First-principles data

Calculations on Li5Cu2Fe5O12 (space group C2) with r2SCAN+U yield a volume of 9 Å³ per atom. Calculations on Ag5Ga (space group C2/m, No. 12) with r²SCAN yield a volume of 17 Å³ per atom. Calculations on ScHfTi2Sb2 (space group I4mm, No. 107) with r²SCAN yield a volume of 21 Å³ per atom. Calculations on Th2(CN2)N2 (space group P-3m1, No. 164) with r²SCAN yield a volume of 16 Å³ per atom.